Computed values

Formula, Space group, Case, Functional, Remark, Electron affinity [eV]
ZrTiO4, P-421m, "(100) surface, 4.7 Å film", EV93, -, 3.44
(010)-oriented CaPb2Te3 surface, "Immm, orthorhombic", 12.8 Å film, r²SCAN+rVV10, -, 3.09
(001)-oriented GdVO3 surface, "Pnma, orthorhombic", 5.3 Å film, hybrid DFT (HSE06), not the ground state; doubtful, 2.22
MgAl2GeO6, C2/c, "(010) surface, 10.2 Å film", HISS, -, 2.95